r2SCAN run on trigonal Co2AlSi2 [P-3m1], silver replacing cobalt (Ag_Co), 1 in 12 finished: ΔE_sub = 2.5 eV
r2SCAN run on triclinic La2ScFeO6 [P-1] (remark: not the ground state) finished: a = 5.621 Å, unit-cell edge length b = 5.632 Å, lattice parameter c = 5.663 Å
SCAN run on LiHfZrN3 [C2/m] (remark: doubtful: it includes the strain energy of another functional's geometry) finished: energy relative to the composition-weighted average of LiHf2N3 and LiZr2N3 in their P-3m1 forms = 2.291 meV/atom
MS-PBEl run on trigonal Cd2Hg2SSe3 [P3m1], (11-20) surface plane, 10.7 Å film finished: computed bandgap = 1.1 eV
HSE06 run on tetragonal Pd2AgSn [P4/mmm], cadmium replacing palladium (Cd_Pd) (next to 8 Pd and 4 Sn), 1 in 16 finished: density of states within about 0.4 eV of the Fermi energy = 0.375 states/eV per atom
r2SCAN run on orthorhombic TiGeO4 [Pmc2_1] finished: a = 3.656 Å, unit-cell edge length b = 8.517 Å, lattice parameter c = 4.923 Å
HSE06 run on tetragonal NbV2Ga2 [P4/mbm], titanium replacing vanadium (Ti_V), 1 in 12 (remark: doubtful: it includes the strain energy of another functional's geometry) finished: ΔE_sub = -0.4 eV
PBEsol run on orthorhombic RuCo4Al4Si [Amm2] finished: ΔEf = -0.7 eV/atom
SevenNet-l3i5+D3(BJ) (machine-learned potential) run on monoclinic Sb2Te2Se3 [C2/m] (remark: doubtful: it relaxed to a cell whose proportions differ from the given one's by over 8%) finished: average volume per atom = 30 Å³ per atom
r2SCAN run on hexagonal TaTe2 (tantalum(IV) telluride) [P-6m2] finished: density of states within about 0.4 eV of the Fermi energy = 0.689 states/eV per atom
PBEsol run on monoclinic Ba2GaSnAs [P2_1/m], (100) surface plane, 22.6 Å film finished: workfunction = 3.0 eV
HISS run on hexagonal Sr3MnN3 [P6_3/m] finished: magnetic moment = 0.3 Bohr magnetons per atom
HSE06 run on tetragonal MgZnGe2P4 [I-4] finished: computed bandgap = 2.1 eV
SevenNet-l3i5 (machine-learned potential) run on Al4Zr2TiO12 [R-3] finished: ΔEf = -3.0 eV/atom
PBEsol run on monoclinic GdO2 [C2/m], (010) surface plane, 3.9 Å film finished: nearest-neighbor distance averaged over all atoms = 1.908 Å, film thickness measured between the outermost atomic centers = 2.031 Å, minimum nearest-neighbour distance = 1.485 Å
HSE06 run on monoclinic Ca2Ir2InSn3 [Cm], (010) surface plane, 8.7 Å film (remark: doubtful: it includes the strain energy of another functional's geometry) finished: surface energy γ = 1.2 J/m^2